Calculated properties

layer of atomic H on the Al-terminated γ-TiAl(110) surface, indices of the four-atom cell, 10.2 H atoms/nm²
functional: rev-vdW-DF2
remark: this method missed its lab check on pure metals
Ē_ads per H atom (½ H2(g) reference, negative = exothermic): -0.40 eV